According to hybrid DFT (HSE06), the Csᵢ⁰ defect in CsMnO₆At in P312 (simulation box of 27 atoms) has a computed gap between filled and empty levels of 0.000 eV, a net spin moment of the cell of 8 μB and a largest spin moment on one atom of 2.853 μB.